DFT results

Q: What does LAK on r²SCAN geometries give for an O atom (bonded to 3 In and 1 Zn; 3.84 Å from the defect) at interstitial H (charge -1; as a hydroxyl; nearest metals Zn at 2.5 Å, Zn at 2.5 Å, In at 2.6 Å, In at 2.9 Å and In at 3.1 Å) in a-InZnO (In:Zn = 1:1) (remark: such values missed their lab check; a learned potential made the glass; it may ionize in a larger cell; metals trap two of the electrons, and in HSE06 such forms are almost never as stable as charge +1; includes a lasting rearrangement of the glass; the sign means little, as η is near 1)?
A: The C_Q (e²qQ/h) of ¹⁷O is 1.91 MHz.